Computed values

When Cu$_3$Ag$_3$O$_2$ in #1 is calculated with r²SCAN, the mean separation ⟨d⟩ between copper and its 2 closest neighbors is 2.031 angstrom. We ran r²SCAN on Cu$_2$AgAl$_3$O$_6$ in #12 and found that its mean separation ⟨d⟩ between copper and its 2 closest neighbors is 1.906 angstrom and its mean separation ⟨d⟩ between silver and its 2 closest neighbors is 2.029 angstrom.